First-principles data

According to r2SCAN with semicore states, an O atom (bonded to 2 In and 2 Zn at 1.92 to 2.26 Å) in In-Ga-Zn oxide (amorphous, 2:1:2 metal atomic ratio) (undefected host, quenched structure no. 2) (remark: such values missed their lab check; a learned potential made the glass) has a quadrupole coupling C_Q of ¹⁷O of 1.10 MHz.
According to HSE06 on r2SCAN geometries, an O atom (bonded to 4 Zn; to 1 In and 3 Zn without the defect; 3.52 Å from the defect) at an O vacancy (charge +2; the missing O was bonded to 2 In and 2 Zn; nearest metals In at 2.1 Å, Zn at 2.6 Å, Zn at 2.6 Å, In at 2.7 Å and Zn at 3.2 Å) in amorphous In-Zn oxide (In:Zn = 1:3) (remark: such values missed their lab check; a learned potential made the glass; includes a lasting rearrangement of the glass) has a quadrupole coupling C_Q of ¹⁷O of -2.55 MHz.
According to HSE06 on r2SCAN geometries, an O atom (neighbours Ga at 2.01 Å (which has 5 O), In at 2.11 Å (5 O), In at 2.17 Å (6 O); 2.05 Å from the defect) at an O vacancy (charge +2; the missing O was bonded to 3 In and 1 Ga; nearest metals In at 2.0 Å, In at 2.2 Å, Ga at 2.8 Å, In at 2.8 Å and In at 3.5 Å) in a-InGaZnO4 cooled at a rate of 270 × 10¹² K/s (remark: such values missed their lab check; a learned potential made the glass; the structure isn't a minimum in HSE06; includes a lasting rearrangement of the glass) has a quadrupole coupling C_Q of ¹⁷O of 7.35 MHz and a field-gradient asymmetry η of 0.08.
According to LAK on r2SCAN geometries, an O atom (bonded to 3 In and 1 Zn; to 3 In and 2 Zn without the defect; 3.57 Å from the defect) at interstitial H (charge -1; as a hydroxyl; nearest metals Zn at 2.3 Å, In at 2.5 Å, In at 2.6 Å, In at 2.8 Å and In at 2.8 Å) in amorphous In-Zn oxide (In:Zn = 1:1) (remark: such values missed their lab check; a learned potential made the glass; metals trap two of the electrons, and in HSE06 such forms are almost never as stable as charge +1; includes a lasting rearrangement of the glass) has a quadrupole coupling C_Q of ¹⁷O of 2.41 MHz.
According to HSE06 on r2SCAN geometries, an O atom (bonded to 2 In and 2 Zn; to 1 In and 3 Zn without the defect; 2.97 Å from the defect) at an O vacancy holding one H (charge -1; as H on metal; the missing O was bonded to 1 In and 2 Zn; nearest metals Zn at 1.9 Å, Zn at 2.2 Å, In at 2.4 Å, In at 2.8 Å and Zn at 3.1 Å) in amorphous In-Ga-Zn oxide (In:Ga:Zn = 2:1:3) (remark: such values missed their lab check; a learned potential made the glass; it may ionize in a larger cell; metals trap two of the electrons, and in HSE06 such forms are almost never as stable as charge +1; the sign means little, as η is near 1) has a quadrupole coupling C_Q of ¹⁷O of 1.72 MHz.
At the DFT (r2SCAN) level, an O atom (bonded to 3 In and 1 Zn at 1.97 to 2.18 Å) in amorphous In-Ga-Zn oxide (In:Ga:Zn = 5:1:6) (defect-free, quenched sample 3) (remark: such values missed their lab check; a learned potential made the glass; the sign means little, as η is near 1) shows a quadrupole coupling C_Q of ¹⁷O of 1.45 MHz and a field-gradient asymmetry η of 1.
According to LAK on r2SCAN geometries, an O atom (bonded to 2 In and 1 Ga at 1.85 to 2.26 Å) in In-Ga-Zn oxide (amorphous, 1:2:1 metal atomic ratio) (undefected host, quenched structure no. 2) (remark: such values missed their lab check; a learned potential made the glass) has a quadrupole coupling C_Q of ¹⁷O of 3.30 MHz.
According to DFT (r2SCAN), an O atom (of a hydroxyl; neighbours Zn at 2.08 Å (which has 4 O), In at 2.24 Å (6 O), In at 2.24 Å (5 O); H at 0.971 Å; 0.97 Å from the defect) at interstitial H (charge -1; as a hydroxyl; nearest metals Zn at 2.4 Å, Zn at 2.4 Å, In at 2.6 Å, In at 2.7 Å and In at 2.9 Å) in In-Ga-Zn oxide (amorphous, 3:1:2 metal atomic ratio) (remark: such values missed their lab check; a learned potential made the glass; the structure isn't a minimum in HSE06; it may ionize in a larger cell; metals trap two of the electrons, and in HSE06 such forms are almost never as stable as charge +1; includes a lasting rearrangement of the glass) has a quadrupole coupling C_Q of ¹⁷O of -6.17 MHz and a field-gradient asymmetry η of 0.31.
At the DFT (r2SCAN) level, an O atom (bonded to 3 In and 1 Ga at 1.91 to 2.36 Å) in amorphous indium gallium oxide with an atomic In:Ga ratio of 3:1 (undefected host, quenched structure no. 2) (remark: such values missed their lab check; a learned potential made the glass) shows a quadrupole coupling C_Q of ¹⁷O of -2.94 MHz and a field-gradient asymmetry η of 0.54.
According to HSE06 on r2SCAN geometries, an O atom (bonded to 1 In and 3 Zn; 3.24 Å from the defect) at an O vacancy holding one H (charge +1; as H on metal; the missing O was bonded to 1 In, 1 Ga and 1 Zn; nearest metals Ga at 2.0 Å, Zn at 2.3 Å, In at 2.7 Å, Zn at 3.3 Å and Zn at 3.5 Å) in In-Ga-Zn oxide (amorphous, 1:3:6 metal atomic ratio) (remark: such values missed their lab check; a learned potential made the glass; includes a lasting rearrangement of the glass) has a quadrupole coupling C_Q of ¹⁷O of 2.33 MHz.
According to DFT (r2SCAN), an O atom (bonded to 2 Ga and 2 Zn at 1.83 to 2.49 Å) in amorphous gallium zinc oxide with an atomic Ga:Zn ratio of 2:1 (undefected host, quenched structure no. 2) (remark: such values missed their lab check; a learned potential made the glass) has a quadrupole coupling C_Q of ¹⁷O of -3.94 MHz and a field-gradient asymmetry η of 0.89.
According to r2SCAN with semicore states, an O atom (bonded to 1 Ga and 2 Zn at 1.87 to 2.04 Å) in In-Ga-Zn oxide (amorphous, 1:3:2 metal atomic ratio) (undefected host, quenched structure no. 7) (remark: such values missed their lab check; a learned potential made the glass) has a quadrupole coupling C_Q of ¹⁷O of 1.97 MHz.
At the HSE06 on r2SCAN geometries level, an O atom (bonded to 3 In and 1 Ga; 2.81 Å from the defect) at an O vacancy holding one H (charge +1; as H on metal; the missing O was bonded to 2 In and 2 Zn; nearest metals Zn at 1.8 Å, In at 2.2 Å, Zn at 2.6 Å, In at 3.1 Å and Ga at 3.1 Å) in amorphous In-Ga-Zn oxide (In:Ga:Zn = 3:1:1) (remark: such values missed their lab check; a learned potential made the glass) shows a quadrupole coupling C_Q of ¹⁷O of 2.10 MHz.
At the LAK on r2SCAN geometries level, an O atom (bonded to 2 In and 2 Zn; to 2 In and 1 Zn without the defect; 3.38 Å from the defect) at an O vacancy (charge +2; the missing O was bonded to 2 In, 1 Ga and 1 Zn; nearest metals In at 2.0 Å, Zn at 2.3 Å, Ga at 2.3 Å, In at 2.7 Å and In at 3.4 Å) in In-Ga-Zn oxide (amorphous, 4:2:3 metal atomic ratio) (remark: such values missed their lab check; a learned potential made the glass; the structure isn't a minimum in HSE06) shows a quadrupole coupling C_Q of ¹⁷O of 2.42 MHz.
At the DFT (r2SCAN) level, an O atom (neighbours Ga at 1.88 Å (which has 5 O), In at 2.03 Å (5 O), In at 2.15 Å (6 O); 2.77 Å from the defect) at interstitial H (charge -1; as H on metal; nearest metals Zn at 1.8 Å, In at 1.8 Å, In at 2.8 Å, Ga at 2.9 Å and In at 3.0 Å) in In-Ga-Zn oxide (amorphous, 4:1:1 metal atomic ratio) (remark: such values missed their lab check; a learned potential made the glass; usually not the lowest form at this charge) shows a quadrupole coupling C_Q of ¹⁷O of 5.53 MHz and a field-gradient asymmetry η of 0.37.
At the HSE06 on r2SCAN geometries level, an O atom (bonded to 3 In; 3.34 Å from the defect) at an O vacancy (charge +2; the missing O was bonded to 3 In; nearest metals In at 2.2 Å, In at 2.6 Å, In at 2.7 Å, In at 3.4 Å and In at 3.7 Å) in amorphous form of In2O3 (remark: such values missed their lab check; a learned potential made the glass; includes a lasting rearrangement of the glass) shows a quadrupole coupling C_Q of ¹⁷O of 4.76 MHz.